Computed values

We ran PBEsol ΔSCF on r2SCAN+rVV10 geometries on a surface Si atom (bonded to Si and 2 Ge, and to Ru of the adsorbate; 0.4 Å below the adsorbate-free surface's top heavy atom) beside intact adsorbed Ru(EtCp)2 on clean Si0.5Ge0.5(100)-p(2×2) with buckled dimers (at a coverage of 0.82/nm²) (remark: its lab check passed, but had no case like this; one random arrangement of the alloy; partly dissociated, with a bond stretched by over 18%) and found that its Si 2p3/2 core-level binding energy (CLBE, from the surface's pre-adsorption vacuum level, aligned to one measured peak) is 104.26 eV and its Si 2p3/2 CLS relative to the substrate component is -0.04 eV.